DFT results

Q: What does PBEsol on r2SCAN+rVV10 geometries give for a polar o-phase (Pca21) Hf0.5Zr0.5O2 (111) layer between two grounded Rh (111) contacts (6 cation planes thick, ordered alloy, fcc Rh strained to fit the film, abrupt single-domain model, polarization counted from cubic fluorite, with 1/2 O added and 1/2 H added for each outermost cation at its top interface, polarized toward the top interface) (remark: not checked against measurements; includes any change in the interface's reconstruction)?
A: The energy change from the stoichiometric interface (relative to O2 and H2 at 0 K, uncorrected) is -2.77 eV per OH added.